Simulation summary

| compound | space group | theory | formation energy [eV/atom] |
|---|---|---|---|
| ZrNbAs | P4/nmm | DFT (r2SCAN) | -0.9 |